With rev-vdW-DF2, we obtain for one Pd atom filling a single Ir vacancy 0.3 Å beneath the Al/Ir-terminated (110) facet of IrAl a height of Pd relative to the top atomic plane of the clean surface of -0.19 Å, a distance of Pd from the ideal lattice position of 0.06 Å, a shortest Pd–Al distance of 2.55 Å, a shortest Pd–Ir distance of 2.97 Å, a net charge on palladium (Bader partitioning) of -1.27 e and a Δr_max (host atoms) of 0.05 Å. Calculations on Pd in place of one Ir atom in the top plane of the stepped Ir(211) surface with rev-vdW-DF2 yield a height of Pd relative to the top atomic plane of the clean surface of 0.11 Å, a distance of Pd from the ideal lattice position of 0.12 Å, a shortest Pd–Ir distance of 2.72 Å, a net charge on palladium (Bader partitioning) of -0.02 e and a Δr_max (host atoms) of 0.06 Å.